First-principles data

BEEF-vdW run on Ta2W4Mo in R-3m, -0.8% uniaxial strain along [0001] finished: average DOS within approximately ±0.2 eV of the Fermi level = 0.406 states/eV per atom, E_strained − E_unstrained = 0.958 meV per atom, uniaxial stress σ (positive in tension) = -2.229 GPa
r2SCAN-L run on LiCo2Ge in Fm-3m finished: average DOS within approximately ±0.2 eV of the Fermi level = 0.484 states/eV per atom, average Fermi velocity = 4.406 10⁵ m/s